Calculated properties

formula & space group & case & functional & remark & result & experiment \\
\hline
L12 AgPt$_{3}$ & - & uniaxially strained by +0.8% along [001] & v2-sregTM & - & Fermi-surface average of v$_{F}$ 4.257 10⁵ m/s & - \\
orthorhombic ordered Ta$_{1.5}$Nb$_{0.5}$Rh$_{2}$In & Amm2 & (010)-plane biaxial strain: +0.8% & DFT-HSE06 & - & density of states N(E) averaged over approximately E$_{F}$ ± 0.2 eV 0.400 states/eV per atom; total energy per atom referenced to zero strain 1.886 meV per atom; mean in-plane stress σ$_{∥}$ (positive = tensile) 2.221 GPa & - \\
monoclinic Ge$_{2}$O$_{7}$Y$_{2}$ & C2/m & - & G0W0+BSE & - & refractive index at 589 nm including excitonic effects 1.870 & Ge2O7Y2 (P41212): refractive index = 1.84 \\
tetragonal In$_{2}$ZnZr & P4/mmm & at 1.5 GPa & DFT-HSE06 & without LO-TO splitting & maximum zone-center phonon frequency (no LO-TO splitting) 213 cm^-1 & - \\
trigonal LaMnNbO$_{6}$ & P312 & - & PET-OMat-S (machine-learned potential) & without LO-TO splitting & maximum zone-center phonon frequency (no LO-TO splitting) 697 cm^-1 & - \\
tetragonal PTa & I4$_{1}$md & (001)-plane biaxial strain: -1.6% & DFT-PBEsol & - & total energy per atom referenced to zero strain 10.34 meV per atom; mean in-plane stress σ$_{∥}$ (positive = tensile) -6.577 GPa & - \\
tetragonal NbZn$_{6}$Zr & P4/mmm & - & optB88-vdW & - & E$_{f}$ -0.3 eV/atom & - \\
hexagonal BiCa & P6$_{3}$/mmc & - & DFT (LDA) & - & density of states N(E) averaged over approximately E$_{F}$ ± 0.2 eV 0.333 states/eV per atom; Fermi-surface average of v$_{F}$ 7.806 10⁵ m/s & - \\
rhombohedral Br$_{3}$H$_{4}$NSn & R3 & - & MACE-MPA-0 (machine-learned potential) & - & Hill-averaged shear modulus G$_{H}$ 3.72 GPa; Young's modulus E in the Hill approximation 10.00 GPa; C$_{11}$ 21.43 GPa; C$_{12}$ 12.93 GPa; C$_{13}$ 7.26 GPa; C$_{33}$ 9.79 GPa & - \\
TlPbTeBr & R3m & - & PET-OMAD-S (machine-learned potential) & - & Hill-averaged shear modulus G$_{H}$ 9.50 GPa; Young's modulus E in the Hill approximation 25.41 GPa; C$_{11}$ 35.49 GPa; C$_{12}$ 19.73 GPa; C$_{13}$ 21.27 GPa; C$_{33}$ 40.39 GPa & - \\
Cr2Pt & Fd-3m & - & optPBE-vdW & - & volume 13 Å³ per atom & - \\
orthorhombic Al$_{5}$MoNbRh & Pmm2 & - & DFT (LDA) & doubtful: it includes the strain energy of another functional's geometry & E$_{f}$ -0.4 eV/atom & - \\
AgTi5 & P-6m2 & - & DFT-HSE06 & doubtful: it includes the strain energy of another functional's geometry & E$_{f}$ 0.1 eV/atom & - \\
orthorhombic Mo$_{3}$TaTi$_{2}$ & Cmmm & uniaxially strained by +1% along [100] & PET-OMAD-S (machine-learned potential) & - & minimum optical phonon frequency ω$_{min}$ at the Γ point (imaginary modes negative) 116.3 cm^-1 & - \\
tetragonal F$_{2}$Rb & I4/mmm & uniaxially strained by +1% along [100] & AM05 & without LO-TO splitting & maximum zone-center phonon frequency (no LO-TO splitting) 419 cm^-1 & - \\
BaZn2GeSi & I4mm & - & SevenNet-0 (machine-learned potential) & - & minimum optical phonon frequency ω$_{min}$ at the Γ point (imaginary modes negative) 42.64 cm^-1 & - \\
orthorhombic Cu$_{6}$In$_{3}$Nb$_{2}$Ta & Cmmm & - & DFT-HSE06 & - & volume 16 Å³ per atom & - \\
cubic Cu$_{2}$SnY & Fm$\bar{3}$m & - & r2SCAN+SOC & - & volume 18 Å³ per atom & - \\
monoclinic ordered CuGaS$_{0.5}$Te$_{1.5}$ & C2 & (001)-plane biaxial strain: -1% & DFT-r2SCAN & - & total energy per atom referenced to zero strain 1.570 meV per atom; mean in-plane stress σ$_{∥}$ (positive = tensile) -1.023 GPa & - \\
tetragonal Ag$_{3}$Pt$_{4}$Zn & I4/mmm & using the Mg$_{3}$Pt$_{4}$Zn cell parameters & DFT-r2SCAN & - & density of states N(E) averaged over approximately E$_{F}$ ± 0.2 eV 0.388 states/eV per atom & - \\
cubic MoTaW$_{2}$ & Fm$\bar{3}$m & - & SevenNet-0 (machine-learned potential) & without LO-TO splitting & maximum zone-center phonon frequency (no LO-TO splitting) 130 cm^-1 & - \\
monoclinic PoSe$_{2}$ & C2/m & - & rVV10 & - & Hill-averaged shear modulus G$_{H}$ 18.64 GPa; Young's modulus E in the Hill approximation 47.46 GPa; Poisson's ratio (Hill) 0.273 & - \\
cubic Mo$_{2}$Ta & Fd$\bar{3}$m & - & SOGGA & - & density of states N(E) averaged over approximately E$_{F}$ ± 0.2 eV 1.038 states/eV per atom; Hill-averaged shear modulus G$_{H}$ 61.47 GPa; Young's modulus E in the Hill approximation 170.7 GPa; C$_{11}$ 317.2 GPa; C$_{12}$ 225.2 GPa; C$_{44}$ 74.60 GPa & - \\
tetragonal B$_{4}$InN$_{5}$ & I$\bar{4}$m2 & - & GW (G0W0@r2SCAN) & - & calculated lowest direct bandgap 2.831 eV & - \\